Calculations on Pt_{i} in ordered Mg0.75Cd0.25Te (space group P-43m, #215) (ordered alloy) with HSE06 hybrid DFT (remark: a lower state may be missing; this method missed its lab check on levels) yield an emission width at 300 K (electron capture at charge +1) of 0.35 eV. With DD-RSH-CAM, we obtain for Nb_{Al} in ordered Ga0.25Al0.75P (space group P-43m, #215) (ordered alloy) an emission width at 300 K (electron capture at charge +1) of 0.25 eV.